DFT results

At the RPBE on r²SCAN geometries level, substitutional P on the Ru site in amorphous Ru$_{80}$P$_{20}$ (mean across local environments, one per site) (remark: not checked against measurements; a learned potential made the glass; some hops differ from the host atom's; sites were chosen for an easy hop of the host's atom) shows a binding energy to a neighbouring Ru vacancy (positive if they attract) of 0.15 eV.